First-principles data

r2SCAN gives the (010) surface of Cu2SnS3 [Imm2] (5.7 Å film) a computed band-gap energy of 0.66 eV.
WC predicts that a sheet of Nb2Pt2Se3STe4 has a computed band-gap energy of 0.00 eV.
r2SCAN predicts that SnS2 [Pa-3] has a volume of 21.1 A^3/atom.
r2SCAN predicts that the (0001) surface of TaW2Mo2 [R-3m] (4.6 Å film) has a mean nearest-neighbour (NN) spacing of 2.476 Å, a z<sub>max</sub> − z<sub>min</sub> of the slab's atomic positions of 3.140 Å and a minimum distance between any two atoms of 2.411 Å.
vdW-DF3-opt1 gives the (0001) surface of Ag<sub>2</sub>Au<sub>2</sub>Mg<sub>3</sub> [R-3m] (20.1 Å thick film) (remark: doubtful) a work function Φ of 4.13 eV.
HSE06 gives a neutral lanthanum antisite on the barium site (LaBa) in BiLaBa [I4/mmm] (calculated in a cell of 30 atoms) a mean density of states in a window of roughly ±0.4 eV centred on E<sub>F</sub> of 0.943 states/eV per atom.
r2SCAN predicts that the (100) In2CuAgTe4 surface [I-42m] (d_slab = 12.6 Å) has a computed min. direct gap of 0.504 eV.
HSE12 predicts that the (11-20) surface of SnPtSc [P6<sub>3</sub>mc] (9.0 Å thick film) has a work function Φ of 4.41 eV.
HSE06 gives a neutral Ca interstitial in Ca3La2 [R-3m] (35-atom cell) a mean density of states in a window of roughly ±0.4 eV centred on E<sub>F</sub> of 1.043 states/eV per atom.
LDA gives Sn<sub>3</sub>AgAu<sub>3</sub> [R-3] a computed band-gap energy of 0.00 eV.
r²SCAN+D3(BJ)-ATM gives a neutral sulfur vacancy (VS) in ZnHf<sub>4</sub>N<sub>2</sub>S [P-6m2] (relative to the pure elements, supercell of 32 atoms) a formation energy E<sub>f</sub> of 4.12 eV.
PBEsol predicts that a neutral silicon vacancy (VSi) in Cr<sub>2</sub>Ti<sub>3</sub>Si<sub>3</sub> [P6<sub>3</sub>/mcm] (relative to the pure elements, supercell of 32 atoms) has a formation energy E<sub>f</sub> of 3.70 eV.
MS1 predicts that a neutral O interstitial in Hf2Ti4In3 [C2/m] (27-atom cell, from the pure elements) (remark: doubtful: it includes the strain energy of another functional's geometry) has a formation energy E<sub>f</sub> of -4.63 eV.
r²SCAN+D4 gives a lithium-on-potassium substitution (LiK) in AcKCl<sub>4</sub> [P4/mmm] (site fraction 1/4) an energy of substitution of 1.08 eV.
WC predicts that Cl substituting for Te (site 5 of 7) in Cd8SeTe7 [R3m] (14.3% Cl) (remark: doubtful) has a total spin magnetic moment of the cell of 0.092 Bohr magnetons and a largest local spin magnetic moment μ<sub>spin</sub> of 0.042 Bohr magnetons.
LDA predicts that a cadmium-on-scandium substitution (CdSc) in CuNiScMg [F-43m] (site fraction 1/8) (remark: doubtful: it includes the strain energy of another functional's geometry) has an energy of substitution of 0.96 eV.